Calculated properties

DFT-r2SCAN predicts that a thin (001)-oriented layer of Sr₂NF (thickness ≈ 13 Å, Br substituted for the outermost F) has a theoretical min. direct gap of 1.367 eV.
DFT-PBEsol gives the (010) surface of orthorhombic ordered Mg₀.₂Cd₀.₄Hg₀.₄Te (space group Imm2, orthorhombic) (slab thickness = 4.6 Å) a theoretical min. direct gap of 1.595 eV.
DFT-PBEsol predicts that tetragonal Co₃RuNi₂Ga₆ (space group I4mm, tetragonal) has a theoretical density of 9.418 g/cm^3, a mean distance to the closest neighbouring atom of 2.483 angstrom, a unit cell dimension a of 4.115 angstrom, a unit-cell parameter c of 16.94 angstrom, an average distance between Co and its 8 nearest neighbours of 2.491 angstrom and an average distance between Ru and its 8 nearest neighbours of 2.523 angstrom.
HISS gives a thin (110)-oriented layer of Mg₄AgIn₅ (thickness ≈ 9 Å, Ga substituted for the outermost In) an electron work function of 3.93 eV.
DFT-r2SCAN predicts that tantalum replacing tungsten in tetragonal WGe₂ (space group I4/mmm, tetragonal) (substitution level 1/9) has an average DOS within approximately ±0.4 eV of the Fermi level of 0.254 states/eV per atom.
DFT-HSE06 gives orthorhombic ordered Sn₀.₂₅Ge₀.₇₅Se₀.₇₅Te₀.₁₂₅S₀.₁₂₅ (space group Imm2, orthorhombic) an average distance between S and its 6 nearest neighbours of 2.884 angstrom.
DFT-r2SCAN predicts that monoclinic Fe₄Pt₃Pd₂ (space group C2/m, monoclinic) has a mean atomic volume of 14.0 Å3/atom.
DFT-HSE06 gives niobium replacing molybdenum in hexagonal VMo₂CrN₄ (space group P6̄m2, hexagonal) (substitution level 1/8) a substitutional energy of -1.28 eV.
WC predicts that the (001) surface of orthorhombic BiAlO₃ (space group Pcca, orthorhombic) (slab thickness = 14.7 Å) (remark: doubtful: it includes the strain energy of another functional's geometry) has a surface energy γ of 1.54 J m⁻².
DFT-HSE06 gives Mn substituting for Ti in beta-Ti3Au (space group Pm-3n) (1 in 24) (remark: doubtful: the cells may be in different spin or electronic states, so their differences needn't come from the stated change) an average DOS within approximately ±0.4 eV of the Fermi level of 0.462 states/eV per atom.
DFT-r2SCAN predicts that lead replacing tin in orthorhombic Sc₅Ga₂Sn (space group Fmmm, orthorhombic) (substitution level 1/4) has a unit cell dimension a of 10.39 angstrom, a unit-cell parameter b of 10.40 angstrom, a unit-cell parameter c of 12.86 angstrom, a mean dopant-site bond length (CN = 10) of 3.122 angstrom and a relative change in volume per atom of 0.325 %.
GW (G0W0 from HSE06) predicts that CuInGeSe4 (space group C2) has a theoretical E_g of 1.95 eV. Measurements on CuInGeSe4 (tetragonal) find a band gap of 1.26 eV.